Calculated properties

CoGaGeO5 [P4/nmm] was studied in r2SCAN+U, where its density equals 5.05 g cm⁻³ and its formation energy with respect to competing phases equals 288 meV/atom. Within r2SCAN, La4YTi4N10 [I4mm] is found to have a V/N of 14.3 A^3/atom. Within r2SCAN, Al2SiN3 [Pmn21, no. 31] is found to have a density of 3.09 g cm⁻³ and a cohesion energy of 5.71 eV/atom. Gd2GeO5 [P21/c, no. 14] was studied in r2SCAN (remark: the magnetic order is undecided), where its magnetization M equals 0.00 Bohr magnetons per atom. Fe18O25(OH)4 [C2] was studied in r2SCAN+U+rVV10, where its formation energy from the elements equals -1.60 eV/atom. Sr3AuPO2 [Pmm2, no. 25] was studied in r2SCAN, where its formation energy from the elements equals -2.06 eV/atom. Within r2SCAN+rVV10, RuSnSi2As5 [Cmce, no. 64] is found to have a V/N of 20.4 A^3/atom. Rh6SbTe15 [R3, no. 146] was studied in r2SCAN, where its energy released in the reaction with solid sulfur equals 0.24 eV per S atom and its first-stage gravimetric S uptake capacity equals 1.6 %.